First-principles data

We ran r²SCAN+rVV10 on the InPO4(010)/Ca2SiO4(100) interface and found that its work of interfacial separation is 1.30 J/m^2, its shortest film–substrate distance is 2.21 Å and its interfacial dipole shift is 2.42 eV.
We ran r²SCAN+rVV10 on P42/mmc PtS(110) on I4/mcm SrS2(100) and found that its work of interfacial separation is 0.95 J/m^2, its shortest film–substrate distance is 2.26 Å and its interfacial dipole shift is 1.15 eV.
When BL SnO is calculated with r²SCAN+rVV10, the interlayer separation energy is 0.475 J/m^2, the shear stiffness Ks is 71.6 GPa/nm and the spacing between the closest atomic planes of the two layers is 2.491 Å.
We ran r²SCAN+rVV10 on the Ta2Ni(110)/Si2CN4(100) interface (remark: this method failed a lab check: work of separation) and found that its work of interfacial separation is 2.60 J/m^2.
When F-43m BAs(111)B on R-3m RbHoS2(0001) is calculated with r²SCAN+rVV10, the work of interfacial separation is 0.45 J/m^2 and the shortest film–substrate distance is 3.46 Å.
We ran r²SCAN+rVV10 on the Nb2C(100)/TaN(10-10) [P-62m] interface and found that its work of interfacial separation is 3.83 J/m^2, its shortest film–substrate distance is 2.14 Å and its Φ(Nb2C) − Φ(TaN) is -1.02 eV.
When the NiSi2(110)/SiC(110) [F-43m] interface is calculated with r²SCAN+rVV10 (remark: this method failed a lab check: work of separation), the work of interfacial separation is 2.64 J/m^2.
When Ir(001) on RuB2(210) (ruthenium diboride structure) is calculated with r²SCAN+rVV10, the work of separation (WoS) is 4.44 J/m^2, the metal–substrate work of adhesion Wa (not exceeding 2σ_metal) is 4.44 J/m^2, the wetting angle θ is 76 deg and the interlayer distance at the interface is 1.23 Å.
We ran r²SCAN+rVV10 on the TiC(100)/La2O2Te(103) interface (remark: this method failed a lab check: work of separation) and found that its work of interfacial separation is 0.92 J/m^2.
We ran r²SCAN+rVV10 on Fm-3m Co(111) on R-3m PtTe(0001) and found that its work of interfacial separation is 1.84 J/m^2, its shortest film–substrate distance is 2.41 Å and its Φ(Co) − Φ(PtTe) is 0.12 eV.
When ZrSiO4(100) (zircon type) covered by Ni(111) is calculated with r²SCAN+rVV10 (remark: this method failed a lab check: a work of adhesion's change between two substrates), the work of separation (WoS) is 1.09 J/m^2, the metal–substrate work of adhesion Wa (not exceeding 2σ_metal) is 1.09 J/m^2 and the wetting angle θ is 124 deg.
We ran r²SCAN+rVV10 on the AgAlS2(101)/SrSnO3(010) interface and found that its work of interfacial separation is 1.44 J/m^2, its shortest film–substrate distance is 1.75 Å and its interfacial dipole shift is 1.06 eV.
We ran r²SCAN+rVV10 on the trigonal La2O3(01-11)/Sb2Te3(0001) interface and found that its work of interfacial separation is 0.36 J/m^2, its shortest film–substrate distance is 3.07 Å and its interfacial dipole shift is -0.30 eV.
When the LaSb(100)/HgCdTe2(001) [zincblende (100)] interface is calculated with r²SCAN+rVV10 (remark: this method failed a lab check: work of separation), the work of interfacial separation is 0.76 J/m^2.
When the Ti3Se4(10-10)/RuB2(001) interface is calculated with r²SCAN+rVV10, the work of interfacial separation is 2.18 J/m^2, the shortest film–substrate distance is 2.21 Å and the Φ(Ti3Se4) − Φ(RuB2) is 0.06 eV.
When Pbcn V2C(110) on I4/mmm Ca2ZnN2(001) is calculated with r²SCAN+rVV10 (remark: this method failed a lab check: work of separation), the work of interfacial separation is 3.05 J/m^2.
We ran r²SCAN+rVV10 on P41212 Ti5Si4(100) on Cmcm BaZnOS(110) (remark: this method failed a lab check: work of separation) and found that its work of interfacial separation is 2.76 J/m^2.
We ran r²SCAN+rVV10 on Sb2O3(100) (valentinite type) covered by Ag(111) (remark: this method failed a lab check: a work of adhesion's change between two substrates) and found that its work of separation (WoS) is 0.35 J/m^2, its metal–substrate work of adhesion Wa (not exceeding 2σ_metal) is 0.35 J/m^2 and its wetting angle θ is 136 deg.
When the RuO2(100)/SrNb4O6(001) interface is calculated with r²SCAN+rVV10, the work of interfacial separation is 1.95 J/m^2, the shortest film–substrate distance is 2.26 Å and the Φ(RuO2) − Φ(SrNb4O6) is 3.91 eV.
When I4mm Pb2ZrTiO6(110) [perovskite (100)] on P3121 Te(10-10) is calculated with r²SCAN+rVV10, the work of interfacial separation is 0.45 J/m^2, the shortest film–substrate distance is 2.45 Å and the interfacial dipole shift is -0.03 eV.
We ran r²SCAN+rVV10 on the Co2Si(100)/KHgF3(100) interface (remark: this method failed a lab check: work of separation) and found that its work of interfacial separation is 2.83 J/m^2.
We ran r²SCAN+rVV10 on the Mg3Sb2(10-11)/Zn2SnO4(001) [spinel (100)] interface and found that its work of interfacial separation is 1.54 J/m^2, its shortest film–substrate distance is 1.98 Å and its interfacial dipole shift is -0.17 eV.
When Pm-3m TiRu(110) on P-6m2 NbN(10-10) is calculated with r²SCAN+rVV10, the work of interfacial separation is 3.81 J/m^2, the shortest film–substrate distance is 1.94 Å and the Φ(TiRu) − Φ(NbN) is -0.93 eV.
We ran r²SCAN+rVV10 on P42/mnm TaO2(110) on C2/c CaAl4O7(100) (remark: this method failed a lab check: work of separation) and found that its work of interfacial separation is 1.28 J/m^2.